DFT results

r2SCAN+rVV10 gives SnSbTe3 (space group No. 160) a magnetization M of 0.00 μB per atom.
r2SCAN gives a (1 0 -1) slab of FeCoSi2 (space group No. 4) a surface energy γ of 2.19 J m⁻².
r2SCAN gives the (100) surface of Pt (space group Fm-3m) an E_vac − EF of 5.74 eV. In experiments on it, the work function is 5.84 eV (fcc, single crystal, (100) face, field emission probe hole).
an optimally tuned hybrid with spin-orbit coupling predicts that Cu2InAlS4 (space group I-4) has a calculated band-gap energy of 2.31 eV.
QSGW with the vertex gives CuHg2GaTe4 (space group No. 31) a QP energy gap at the vertex-corrected QSGW level of 0.78 eV and a minimum direct band gap from QSGW with vertex corrections of 0.78 eV.
HSE06 gives WMo2O8 (space group No. 164) a calculated band-gap energy of 0.00 eV.
r2SCAN+rVV10 gives Ag16PdIn15Te24Se8 (space group No. 1) a crystallographic density Dx of 5.95 g/cm^3, a formation energy ΔEcp relative to the most competing phases of 33 meV atom⁻¹, an E_coh of 3.09 eV per atom and a N(EF) of 0.00 per eV per atom.
r2SCAN gives a (1 1 1) slab of Pd3In (space group No. 221) a meta-GGA (r2SCAN) adsorption energy for *H of -0.63 eV, a *CO adsorption energy ΔE from r2SCAN of -1.984 eV and a ΔE(H*) − ΔE(CO*) computed with r2SCAN of 1.36 eV.
r2SCAN gives a (1 1 0) slab of chalcopyrite silver indium ditelluride (remark: on (110), nearest to In and Te) a r2SCAN dissociative adsorption energy of CH4 (adjacent fragments) of 1.07 eV.
r2SCAN predicts that Li11Sr (space group No. 141) has a magnetization M of 0.00 μB per atom.
r2SCAN+rVV10 gives Cu2MnSnTe4 (space group No. 121) a crystallographic density Dx of 5.83 g/cm^3, a formation energy ΔEcp relative to the most competing phases of 23 meV atom⁻¹ and an E_coh of 3.40 eV per atom.
HSE06 gives CdGa4Sb4Se (space group No. 8) a magnetization M of 0.00 μB per atom.